First-principles data

With r2SCAN+rVV10, we obtain for tetragonal Ta28HgTe4Se4 in P4mm, No. 99 a net magnetization of 0.0 μB per atom. With HSE06, we obtain for HfAl4C4 in R-3m a calculated energy band gap of 0.7 eV. Calculations on an orthorhombic Ge8AsTe(010) slab in Cmc2_1, No. 36 with r2SCAN+D4 yield a surface formation energy of 1.0 J/m^2. Calculations on cubic BaTiO3 in Pm-3m with r2SCAN yield a net magnetization of 0.0 μB per atom. With r2SCAN, we obtain for rhombohedral Sc7O3N4 in R3m, No. 160 a shear modulus of 107 GPa and a Young's modulus of 261 GPa. Calculations on a neutral Se vacancy in KPdSe in P21/c with r2SCAN yield a change in total cell magnetization due to one vacancy of 0.00 μB. Calculations on orthorhombic LaInSeS2 in Pnma, No. 62 with HSE06 yield a calculated smallest direct gap of 2.22 eV. With r2SCAN, we obtain for cubic PdAsTe in P2_13, No. 198 an E_f of -0.3 eV per atom. With r2SCAN+rVV10, we obtain for Na2TaNbTe4 in Pmmn a net magnetization of 0.0 μB per atom. With HSE06, we obtain for GaAl(BO3)2 in R-3 an E_f of -2.5 eV per atom. With r2SCAN, we obtain for Ag2CdSiS4 in Pc a volumetric mass density of 4.51 g/cm³, an energy relative to the most stable decomposition products of -16 meV per atom and a cohesive energy of the solid of 3.49 eV per atom. With r2SCAN, we obtain for tetragonal FeNi2Zn in P4/mmm, No. 123 a B_0 of 176 GPa. With r2SCAN, we obtain for the (010) surface of HfIr in Cmcm a surface formation energy of 1.7 J/m^2. Calculations on KRh8Sb5 in P4/mmm with r2SCAN yield a B_0 of 67 GPa. With r2SCAN, we obtain for Hf4Tl2GaN2 in P-6m2 an E_f of -0.9 eV per atom. Calculations on Tc3NiPd2 in Pmmn with r2SCAN yield a volumetric mass density of 11.38 g/cm³, an energy relative to the most stable decomposition products of 28 meV per atom, a cohesive energy of the solid of 5.34 eV per atom and a N(E_F) of 0.72 per eV per atom.